Calculated properties

Compound & System & Method & Remark & Result & experiment \\
\hline
F-43m ZnTe(100) on Pbcm CaNb2O4(100) & - & r2SCAN+rVV10 & - & work of separation 0.93 J m-2; shortest nearest-neighbor distance across the interface 2.52 Å; dipole-induced potential shift at the interface 0.10 eV & - \\
Pm-3m FeCo(110) on Fm-3m ThSe(100) & - & r2SCAN+rVV10 & - & work of separation 2.44 J m-2; shortest nearest-neighbor distance across the interface 2.53 Å; V_CPD 2.27 eV & - \\
WN(10-10) on top of InP(110) & - & r2SCAN+rVV10 & - & shortest nearest-neighbor distance across the interface 2.44 Å; dipole-induced potential shift at the interface 0.42 eV & - \\
lanthanum impurity on the Si site at an abrupt Si(110)/SiO2 interface & areal density 1.59 × 10¹⁴ cm⁻² & HSE06 & energies inside the insulator are largely the cost of charging the slab; an idealized interface; this method failed its lab check & energy on the substitutional site in the interior of Si relative to the main interface site 2.94 eV; site preference energy for Si substitution in the interface, measured from the main interface site 0.00 eV & - \\
BiInO3/LaLuO3 on LaLuO3(001) & - & a dielectric-dependent hybrid+SOC & - & valence-band offset (BiInO3 minus LaLuO3) 0.479 eV; calculated bandgap of BiInO3 3.300 eV; calculated bandgap of LaLuO3 6.562 eV & - \\
Os(0001) on Sc2Si2O7(111) (thortveitite structure) & - & r2SCAN+rVV10 & this method failed a lab check: a work of adhesion's change between two substrates & work of separation 1.43 J m-2; min(W_sep, 2γ_metal) 1.43 J m-2; Young contact angle θY 127 degrees & - \\
ScCo/ZnO(000-1) & - & r2SCAN & - & interface energy -3.58 J m-2 & - \\
TaN(10−10) (tungsten carbide type)/Ba(110) interface & - & r2SCAN+rVV10 & this method failed its lab check & work of separation 1.86 J m-2; min(W_sep, 2γ_metal) 0.80 J m-2; Young contact angle θY 0 degrees & - \\
B-terminated aluminium diboride-structured VB2(0001)/Al(111) interface & - & r2SCAN+rVV10 & - & work of separation 2.81 J m-2; min(W_sep, 2γ_metal) 2.06 J m-2; Young contact angle θY 0 degrees; equilibrium interfacial distance d0 1.99 Å & - \\
amorphous Ba0.6Si0.4O1.4 on GaAs & - & r2SCAN & a learned potential made the glass; this method failed its lab check & gate dielectric density 4.398 g/cm^3; insulator ε∞ 2.859 & - \\
Pbam Y4C5(010) on I4/mmm Hf3Te2(001) & - & r2SCAN+rVV10 & - & work of separation 0.89 J m-2; shortest nearest-neighbor distance across the interface 3.06 Å; V_CPD -1.56 eV & - \\
interface of Al0.5625In0.4375As with In0.5625Ga0.4375As0.9375Sb0.0625, pseudomorphic on InP(001) & - & HSE06+SOC & - & conduction-band offset (In0.5625Ga0.4375As0.9375Sb0.0625 minus Al0.5625In0.4375As) -0.634 eV; valence-band offset (Al0.5625In0.4375As minus In0.5625Ga0.4375As0.9375Sb0.0625) -0.378 eV; calculated bandgap of Al0.5625In0.4375As 1.528 eV; calculated bandgap of In0.5625Ga0.4375As0.9375Sb0.0625 0.516 eV & - \\
Al(111) on MgSiN2(100) & - & r2SCAN+rVV10 with HSE06 band edges & this method failed a lab check: a barrier's change between two metals on one substrate & n-type Schottky barrier 2.69 eV; p-type Schottky barrier 2.89 eV & - \\
Ni(111) on PbWO4(101) (scheelite structure) & - & r2SCAN+rVV10 & this method failed a lab check: a work of adhesion's change between two substrates & work of separation 0.78 J m-2; min(W_sep, 2γ_metal) 0.78 J m-2; Young contact angle θY 133 degrees & - \\
largely disordered Ba3Ru on Al2O3, with 4.5 interfacial O atoms per nm² & - & r2SCAN & a learned potential made the glass; this method failed its lab check & Φm,eff 2.968 eV & - \\
Pd3Te2(010) on top of V3Ge(110) & - & r2SCAN+rVV10 & - & work of separation 3.84 J m-2; shortest nearest-neighbor distance across the interface 2.53 Å; V_CPD 1.08 eV & - \\
HfN(100) on top of LuNbO4(010) & - & r2SCAN+rVV10 & - & shortest nearest-neighbor distance across the interface 2.05 Å; dipole-induced potential shift at the interface -2.07 eV & - \\
R-3m NaScO2(0001) on Fm-3m SnF3(111) & - & r2SCAN+rVV10 with HSE06 band edges & - & valence-band offset (NaScO2 minus SnF3) 0.88 eV; conduction-band offset (NaScO2 minus SnF3) 2.70 eV & - \\
MgB2(10-10) on top of MgV2O6(001) & - & r2SCAN+rVV10 & - & shortest nearest-neighbor distance across the interface 1.40 Å; dipole-induced potential shift at the interface 0.15 eV & - \\
crystalline Zr3TaC4 on ZrO2, with 7 interfacial O atoms per nm² & - & r2SCAN & a learned potential made the glass & work function of the metal surface exposed by separating the interface 4.951 eV & - \\
zinc substituted for germanium or silicon at the interface of Ge grown on Si(001) & areal density 1.69 × 10¹⁴ cm⁻² & r2SCAN & - & interface segregation energy E_seg with respect to bulk Si -0.81 eV; interface segregation energy E_seg with respect to bulk Ge 0.12 eV; partition energy ΔE_part (in Ge relative to in Si) -0.92 eV & - \\
LaMg2(100) on top of Zr3AlN(001) & - & r2SCAN+rVV10 & - & work of separation 2.22 J m-2; shortest nearest-neighbor distance across the interface 2.18 Å; V_CPD -0.38 eV & - \\
WSi2/H-terminated diamond(001) & - & r2SCAN & - & interface energy 2.85 J m-2 & - \\
ZrTe(11-20) on top of Bi2Te3(0001) & - & r2SCAN+rVV10 & this method failed a lab check: work of separation & work of separation 0.82 J m-2 & - \\
SiC(11−20) (4H type)/Al(111) interface & - & r2SCAN+rVV10 with HSE06 band edges & - & n-type Schottky barrier 1.66 eV & Al on SiC: Schottky barrier for electrons 1.3 eV (300 K, n-type; average where reported values spread) \\
O-terminated delafossite-structured PdCoO2(0001)/Co(0001) interface & - & r2SCAN+rVV10 & - & work of separation 3.34 J m-2; min(W_sep, 2γ_metal) 3.34 J m-2; Young contact angle θY 72 degrees; equilibrium interfacial distance d0 1.83 Å & - \\
Sc5Si3 on Si(001), with segregated As & - & r2SCAN & - & interface energy 0.63 J m-2 & - \\
crystalline MoTiC2 on HfSiO4 & - & r2SCAN & a learned potential made the glass; this method failed its lab check & Φm,eff 4.619 eV & - \\
largely disordered Ni3Hf on amorphous ZrO2 with 4.5 O/nm² between them & - & r2SCAN & a learned potential made the glass; this method failed its lab check & Φm,eff 3.907 eV & - \\
cubic CdS(110)/InN(11-20) interface & - & r2SCAN+rVV10 with HSE06 band edges & - & valence-band offset (CdS minus InN) -0.25 eV; conduction-band offset (CdS minus InN) 1.18 eV & - \\
ZnSe(110) on top of AlInP2(100) [zincblende (110)] & - & r2SCAN+rVV10 & - & work of separation 1.65 J m-2; distance between the closest film and substrate atoms 2.32 Å; dipole-induced energy shift at the interface -0.15 eV & - \\
Ta2Ti2O9–ML MoS2 interface & - & r2SCAN with hybrid band edges & a learned potential made the glass; this method failed its lab check & conduction-band offset (Ta2Ti2O9 minus MoS2) 0.649 eV; valence-band offset (MoS2 minus Ta2Ti2O9) 2.414 eV & - \\